CaRhGe3 [I4mm]; r²SCAN; reflectance (450 nm) 49 %; reflectance (550 nm) 46 %; reflectance (633 nm) 63 %; reflectance (650 nm) 66 %
Pu-Tc-In compound Pu2TcIn [P4/mmm]; r²SCAN; mean Bader basin volume (Pu) 21.9 Å³; mean Bader basin volume (Tc) 20.1 Å³; mean Bader basin volume (In) 27.1 Å³